DFT results

orthorhombic UCo2Ni2Pb [Imm2, #44] by DFT-PBEsol => magnetic moment 0.0 μ_B/atom
orthorhombic Y4Co3Zn [Pmm2, #25], +1% biaxial strain in the (010) plane, other dimensions held by DFT-r2SCAN (remark: doubtful: it relaxed to a cell whose proportions differ from the given one's by over 8%) => magnetic moment 0.2 μ_B/atom